DFT results

With r2SCAN+rVV10, we obtain for Br6Fr2NaNd in Fm-3m, #225 an effective mass of electrons of 1.70 m_e. With r2SCAN+rVV10, we obtain for I6Li2Pt in R-3, #148 an effective mass of electrons of 1.40 m_e. With r2SCAN+U+rVV10, we obtain for Ra2VBr6 in P21/c an effective mass of electrons of 11.00 m_e. Calculations on F6Na2NiPb in C2/m, #12 with r2SCAN+U yield an effective mass of electrons of 3.30 m_e. Calculations on Ce3NpS8Tl4 in R-3m, #166 with r2SCAN+rVV10 yield an effective mass of electrons of 7.10 m_e. With r2SCAN+rVV10, we obtain for Sb2OSeS in C2/m an effective mass of electrons of 0.36 m_e. With r2SCAN meta-GGA, we obtain for Ge3NaP3 in Pmc2_1, #26 an effective mass of electrons of 0.42 m_e. Calculations on C19H13N in C2/c, #15 with r2SCAN+rVV10 yield an effective mass of electrons of 3.70 m_e. Calculations on AsAuSr2 in R-3m, #166 with r2SCAN+rVV10 yield an effective mass of electrons of 0.26 m_e. Calculations on C3H7N9O in P21/c with r2SCAN+rVV10 yield an effective mass of electrons of 10.00 m_e. Calculations on Ac2INO in I-4m2, #119 with r2SCAN+rVV10 yield an effective mass of electrons of 0.41 m_e. With r2SCAN+rVV10, we obtain for Er2Te6Tl3Tm in C2/m, #12 an effective mass of electrons of 0.52 m_e. With r2SCAN+rVV10, we obtain for C4H5N3I2 in P-1, #2 an effective mass of electrons of 1.10 m_e. With r2SCAN meta-GGA, we obtain for CuLiMgS2 in Pccm, #49 an effective mass of electrons of 0.43 m_e. With r2SCAN meta-GGA, we obtain for CaO3Ti in Imma, #74 an effective mass of electrons of 0.83 m_e. With r2SCAN+U+rVV10, we obtain for Cl6HgMo in P-1, #2 an effective mass of electrons of 36.00 m_e.